First-principles data

Task: estimate the transition-state theory on optB88-vdW//r2SCAN+rVV10 result for the reaction [C5H14NSi]* + HfCp2Me2 → Me* + [C5H14NSi]Hf(C5H5)2Me* (HfCp2Me2 = bis(cyclopentadienyl)dimethylhafnium) at a full inhibitor layer of (dimethylamino)trimethylsilane (bound by SiMe3(NMe2) → SiC5H14N* + ½ H2; 1.9 per nm²), less one molecule per cell, on bare Ru(0001) surface (in-plane cell area 1.57 nm², pressure of the gas 10 Pa) (remark: not checked against measurements; from a constrained structure, not a true saddle; with estimated vibrations).
Answer: log10 of the net rate per site in s⁻¹, ignoring competing reactions (150 °C) -14.5, log10 of the net rate per site in s⁻¹, ignoring competing reactions (250 °C) -12.4 and log10 of the net rate per site in s⁻¹, ignoring competing reactions (350 °C) -11.9

Q: What does transition-state theory on rev-vdW-DF2//r2SCAN+rVV10 give for the reaction O-H* + Hf(OiPr)4 → O-Hf(OiPr)3* + iPrOH (Hf(OiPr)4 = tetraisopropoxohafnium) at a full inhibitor layer of (dimethylamino)trimethylsilane (bound by SiMe3(NMe2) + H* → SiC3H9* + C2H7N; 2.5 per nm²) on a-HfO2 (6.7 OH/nm²) (in-plane cell area 1.19 nm², pressure of the gas 10 Pa) (remark: not checked against measurements; a surface atom is drawn up, over an unknown barrier; crowded by its periodic images; from a constrained structure, not a true saddle; one patch of a glass that a learned potential made; the top may be a constrained point on the way into the layer; with estimated vibrations)?
A: The log10 of the net rate per site in s⁻¹, ignoring competing reactions (150 °C) is -9.0, the log10 of the net rate per site in s⁻¹, ignoring competing reactions (250 °C) is -8.1 and the log10 of the net rate per site in s⁻¹, ignoring competing reactions (350 °C) is -7.5.